DFT results

- amorphous InGaZnO4 (a-InGaZnO4), O atom (bonded to 1 In, 1 Ga and 1 Zn; 3.60 Å from the defect) at interstitial H (charge -1; as a hydroxyl; nearest metals Zn at 2.3 Å, Ga at 2.5 Å, Zn at 2.8 Å, Ga at 2.9 Å and Ga at 3.2 Å): LAK on r2SCAN geometries (remark: such values missed their lab check; a learned potential made the glass; it may ionize in a larger cell; metals trap two of the electrons, and in HSE06 such forms are almost never as stable as charge +1; includes a lasting rearrangement of the glass) quadrupole coupling C_Q of ¹⁷O -3.18 MHz
- the reaction SiCl3F* → SiCl2F* + Cl* on Si-terminated C49-TiSi2(021) (axes a < c < b): r2SCAN+rVV10//rev-vdW-DF2 (remark: the same calculation in rev-vdW-DF2 missed its lab check; the saddle is mainly another motion than the bond's breaking) activation barrier from the adsorbed reactant 0.58 eV, energy of the transition state relative to the gas-phase reactant 0.23 eV
- B substituting for Si at the coincidence interface of C54 TiSi2(001) with Ta-terminated WC-type TaN(0001), most stable site, one solute atom per 1.38 nm², matched at 7:19 surface cells, rotated by 4.2°, TaN strained by -1.2% and -1.8%, with a the shortest axis and c the longest: DFT (r2SCAN) (remark: an idealized interface, with no sites tried inside the TaN; the host has moments that may be an artifact) shortest B-Si distance from the solute 2.14 Å, shortest B-Ti distance from the solute 2.32 Å, shortest B-Ta distance from the solute 2.46 Å, Bader charge of the B solute -1.50 e, Voronoi volume of the B solute 11.6 Å³
- amorphous In-Zn mixed oxide with a molar In-to-Zn ratio of 1:5, O atom (neighbours Zn at 1.97 Å (which has 4 O), Zn at 1.98 Å (5 O), Zn at 2.07 Å (4 O), In at 2.16 Å (5 O); 2.86 Å from the defect) at an O vacancy (charge +2; the missing O was bonded to 2 In and 2 Zn; nearest metals In at 1.8 Å, Zn at 2.2 Å, Zn at 2.5 Å, In at 2.9 Å and Zn at 3.2 Å): HSE06 ΔSCF on r2SCAN geometries (remark: not checked against measurements; a learned potential made the glass; without the cell's charged background, about 0.2 eV higher per unit of positive charge) core-level O 1s binding-energy shift (relative to its element's mean in the defect-free film) -0.21 eV
- freestanding HfO2 membrane with (100) faces and 6 cation layers, derived from the antipolar orthorhombic Pbca polymorph, top and bottom surfaces each with 1 × (3 O removed, 2 N put in their place) per 26 Å² in-plane cell, indices in the 10.0 × 5.2 × 5.0 Å basis: one-shot HSE06 on r2SCAN+rVV10 orbitals and geometries (remark: not checked against measurements) surface energy (mean of both faces, relative to the crystal and free NH3 and H2O at 0 K) 4.73 J/m², energy relative to the bulk monoclinic (P21/c) phase and free NH3 and H2O at 0 K 1351.8 meV per cation, energy of the crystal that it was cut from relative to the bulk monoclinic (P21/c) phase 56.9 meV per cation, energy change from the bare film (per 3 O replaced by 2 N, taking up NH3 and giving off H2O, negative if favorable) 4.556 eV, change in ionisation energy from the bare film (from the bulk band edge, mean of both faces) -0.30 eV
- H interstitial near the amorphous SiO2/amorphous InGaZnO4 interface, on the a-InGaZnO4 side, 1.0 Å from interface 1, bonds: 1 O at charge +1, 2 Ga at charge -1: TASK (remark: one site in one model; shallow levels aren't counted) stable charge across the gap of amorphous InGaZnO4 1 e
- gaseous TaEtCl, name: chloro(ethyl)tantalum: ωB97M-V//ωB97X-D3(BJ) (remark: not checked against measurements; a ground state's spin is unsure) vertical ionization energy 7.34 eV, adiabatic ionization energy (the cation is rearranged) 7.03 eV, vertical electron affinity 0.73 eV, adiabatic electron affinity 0.76 eV, anion vertical detachment energy 1.36 eV
- gas-phase reaction [La(SH)3]2 → 2 La(SH)3: CCSD(T)//PBE0-D3(BJ) (remark: not checked against measurements) dissociation enthalpy at 298 K 280.3 kJ/mol
- rutile germanium dioxide, Cu-for-Ge substitution, minimum-energy configuration at every charge state: DFT (r2SCAN) (remark: not checked against measurements) relaxation volume (charge 0) 2.2 Å³
- an isolated pair of neutral Ti and Xe atoms, lowest electronic state found, the interaction energy over the bare nuclei's repulsion: scalar-relativistic r2SCAN (remark: not checked against measurements) screening function (0.6 Å apart) 0.0381, screening function (0.7 Å apart) 0.0264, screening function (0.8 Å apart) 0.0192, screening function (0.9 Å apart) 0.0145
- solution-phase equilibrium C2H4NO2⁻ + [Cu(H2O)6]²⁺ ⇌ [Cu(C2H4NO2)(H2O)3]⁺ + 3 H2O (solvent: water), ligand, in any protonation state: acetohydroxamate: r2SCAN-D4/SMD//B3LYP-D4 with no outer waters (remark: the same calculation in ωB97M-V/SMD missed its lab check; the method's mean absolute error on like measurements is 8.8 log units) log10 of the binding constant at 25 °C 23.4
- single Mg atom on free-standing graphene with a mono-H-terminated divacancy (4 rim atoms, one H each), at the transition state for crossing the sheet: r2SCAN+rVV10 distance from the sheet's mid-plane 1.06 Å, Bader charge of Mg 1.50 e, Hirshfeld moment of Mg 0.17 μB, net spin moment 0 μB, shortest Mg-H distance 1.83 Å, shortest Mg-C distance 2.11 Å